Within SevenNet-l3i5+D3(BJ) (machine-learned potential), Cl4 S1 Sc4 Se3 in Fmm2, orthorhombic (-2% equibiaxial strain in (001)) is found to have a volume of 23.1 Å³/atom.
As measured, unstrained BaO (NaCl type, Fm-3m) has a smallest direct gap of 3.98 eV (single crystal, 2 K, direct gap at X point). NiAs-type BaO (-3% equibiaxial strain in (11-20)) was studied in PBEsol, where its computed smallest direct gap equals 2.361 eV.
Within r²SCAN, Ti3W in Cmcm is found to have a density of 8.226 g/cm³, a mean distance to the nearest neighbour of 2.707 Å, a lattice constant a of 6.650 Å, a lattice constant b of 8.984 Å, a lattice constant c of 4.426 Å and a mean distance from the Ti site to its 8 nearest neighbours of 2.800 Å.
In3Al2P4Sb in Imm2 was studied in DSH+SOC, where its computed smallest direct gap equals 1.209 eV.
Au2 Ga2 S1 Se3 in Cm, monoclinic was studied in PBEsol, where its electron effective mass equals 0.55 m_e.
ScPt2Si2 in I4/mmm (on the lattice of ScNi2Si2) was studied in LDA, where its computed band gap equals 0.00 eV.
Mo1 Nb1 Ru4 in P-6m2, hexagonal was studied in r²SCAN+rVV10 (remark: doubtful: the average over energy may be far from the value at the Fermi level itself, and can even change the other way), where its density of states within about 0.2 eV of the Fermi level equals 0.412 states/eV per atom.
Fe1 Tl3 in P4_2/mnm, tetragonal was studied in r²SCAN (remark: without LO-TO splitting), where its highest zone-center phonon equals 219 cm-1.